According to r²SCAN, Al2GaInP4 (P-4m2) has a lattice constant a of 3.937 Å, a lattice constant c of 11.16 Å, a density of 3.479 g/cm³ and a mean distance to the nearest neighbour of 2.393 Å.
According to r²SCAN, YScIn2N4 (P4/mmm) has a lattice constant a of 4.684 Å, a lattice constant c of 4.711 Å, a density of 6.741 g/cm³, a mean distance to the nearest neighbour of 2.342 Å, a shortest distance from Y to its first shell of neighbours of 2.342 Å and a longest distance from Y to its first shell of neighbours of 2.355 Å.
Experimentally, InN (F-43m) has a = 4.98 Å (3C, 298 K) and a density of 6.97 g/cm³ (cubic, X-ray). At the r²SCAN level, InN (F-43m) shows a lattice constant a of 5.004 Å, a density of 6.828 g/cm³, a mean distance to the nearest neighbour of 2.167 Å and a mean distance from In to its 4 nearest neighbours of 2.167 Å.
At the r²SCAN level, TiCuB (Cmcm) (-0.75% biaxial strain in the (001) plane) shows a lattice constant a of 3.228 Å, a lattice constant b of 13.14 Å, a lattice constant c of 3.020 Å, a density of 6.338 g/cm³, a mean distance to the nearest neighbour of 2.107 Å and a shortest distance from B to its first shell of neighbours of 1.756 Å.
In the lab, unstrained CaMoO4 (scheelite, I41/a) shows a = 5.226, c = 11.43 Å (298 K, X-ray diffraction). In the lab, unstrained CaMoO4 (tetragonal 4/m, I41/a) shows a density of 4255 kg/m³ (single crystal). According to r²SCAN, scheelite-type calcium molybdenum oxide (-1% [001] uniaxial strain) has a lattice constant a of 5.238 Å, a lattice constant c of 11.27 Å, a density of 4.296 g/cm³, a mean distance to the nearest neighbour of 1.885 Å, a shortest distance from O to its first shell of neighbours of 1.776 Å and a longest distance from O to its first shell of neighbours of 1.776 Å.
At the r²SCAN level, Y3C2 (C2/m) shows a lattice constant a of 6.295 Å, a lattice constant b of 3.634 Å, a lattice constant c of 9.303 Å, a density of 4.538 g/cm³, a mean distance to the nearest neighbour of 2.435 Å and a mean distance from Y to its 3 nearest neighbours of 2.469 Å.
At the r²SCAN level, Ga2AlZn3Y6 (Immm) (+3.6% [001] uniaxial strain) shows a lattice constant a of 5.051 Å, a lattice constant b of 7.042 Å, a lattice constant c of 15.70 Å, a density of 5.330 g/cm³, a mean distance to the nearest neighbour of 3.075 Å and a shortest distance from Zn to its first shell of neighbours of 3.064 Å.
According to HSE06, ThK2Cl4IBr (Cm) (remark: doubtful: two programs disagree under PBEsol) has a lattice constant a of 14.63 Å.